Compound	System	Theory	Remark	Energy of the solute at its most stable segregation site minus that on a substitutional site in bulk NiSi2 [eV]
S_Si substitution at the CSL Σ5 (210)[001] symmetric tilt boundary in CaF2-structured NiSi2	one solute atom per 1.30 nm²	DFT (PBEsol)	not checked against measurements	-0.85